DFT results

Ni7Ti5 (space group #164), Al_Ni defect (12-fold site), 1/21 substitution / DFT (r2SCAN) / lattice constant a 4.798 Å / lattice constant c 7.755 Å / mean distance from the doped site to its 12 nearest neighbours 2.642 Å / change in volume per atom 1.115 %
AgRuF6 (space group #163), Co_Ru defect, 1/6 substitution / DFT (r2SCAN) / lattice constant a 5.144 Å / lattice constant c 9.891 Å / mean distance from the doped site to its 6 nearest neighbours 1.792 Å / change in volume per atom -3.579 %